Within vdW-DF-C09, Sc2FeVO6 (space group R3) is found to have a density of states within about 0.2 eV of the Fermi energy of 1.055 states/eV per atom, a spin polarization ratio near the Fermi energy of -1.50 % and a largest on-site spin moment of 3.526 Bohr magnetons. Within r2SCAN meta-GGA, PtAsS (space group P2_13) (in the unit cell of PtSbS) is found to have a ⟨d_NN⟩ of 2.422 Å and a mean As-site bond distance (CN = 4) of 2.516 Å.